[HSE06] MgAlGaS2Se2 (P1): a = 5.649 angstrom, b-axis length = 5.682 angstrom, unit cell dimension c = 6.530 angstrom, density = 3.390 g cm⁻³, ⟨d_NN⟩ = 2.332 angstrom, mean Ga–neighbor distance (4 nearest neighbors) = 2.357 angstrom